Calculated properties

α-cristobalite SiO2(101) surface with 4.9 single silanol groups per nm², C atom (in C4H10AlO4; bonded to 3 H and C; one of 2 alike) of the adsorbed product of the step O-AlMe(OiPr)* + O3 → O-Al(OiPr)(OOOMe)* (earlier: AlMe2(OiPr) monomer binds at O-H and loses Me as CH4), adsorbate coverage of 0.61 per nm²; r²SCAN on r²SCAN+rVV10 geometries (remark: the product may have lower forms); C Bader charge (ground state) 0.07 e; net Bader charge of the core-ionized carbon atom, core-hole charge included -1.10 e; increase in the adsorbate's Bader electron population with the core hole (an overestimate of the charge transfer) 0.06; max–min spread in initial-state C 1s chemical shifts among like atoms 0.06 eV
bare (0001)-oriented ruthenium surface, C atom (bonded to 2 C, and to 3 Ru of the surface; one of 2 alike) of intact adsorbed 3-hexyne, adsorbate coverage of 0.99 per nm²; r²SCAN on r²SCAN+rVV10 geometries; C Bader charge (ground state) -0.35 e; net Bader charge of the core-ionized carbon atom, core-hole charge included -1.12 e; increase in the adsorbate's Bader electron population with the core hole (an overestimate of the charge transfer) 1.00; max–min spread in initial-state C 1s chemical shifts among like atoms 0.09 eV